Simulation summary

Sc3Se2Te2 (space group C2/m) / r²SCAN / mean distance from the Te site to its 5 nearest neighbours: 2.952 Å